DFT results

When Cu$_5$Pt$_5$InPb [Pmm2, no. 25] (superlattice period 2 + 2) is calculated with HSE06 (remark: doubtful: it includes the strain energy of another functional's geometry), the ΔH$_f$ is -0.2 eV/atom.

When Zr$_2$Ta$_2$FeCo [P42$_1$2, no. 90] (superlattice period 1 + 1) is calculated with MS2 (remark: doubtful: it includes the strain energy of another functional's geometry), the ΔH$_f$ is -0.1 eV/atom.

We ran PBEsol on La$_2$Ir$_3$NiAs$_2$P$_2$ [P$\bar{4}$m2, no. 115] (superlattice period 1 + 1) and found that its ΔH$_f$ is -0.9 eV/atom.

When Li$_4$ReWS$_6$ [R32, no. 155] (superlattice period 2 + 2) is calculated with r2SCAN, the ΔH$_f$ is -0.9 eV/atom.

We ran HSE06 on FePtCo$_2$Pd$_8$ [Pm, no. 6] (remark: doubtful: it includes the strain energy of another functional's geometry) and found that its ΔH$_f$ is -0.3 eV/atom.

When FeRuPt [I4mm] is calculated with PET-OMat-S (machine-learned potential) (remark: not the ground state), the ΔH$_f$ is 0.0 eV/atom.

We ran RPA@PBEsol on ordered MnCo$_2$Si$_{0.5}$Ge$_{0.5}$ [P4/mmm, no. 123] (superlattice period 1 + 1) (remark: doubtful: it includes the strain energy of another functional's geometry) and found that its ΔH$_f$ is -0.3 eV/atom.

We ran HSE06 on Ba2ScBiN6 [P4/mmm] (1 + 1 superlattice) and found that its ΔH$_f$ is 0.8 eV/atom.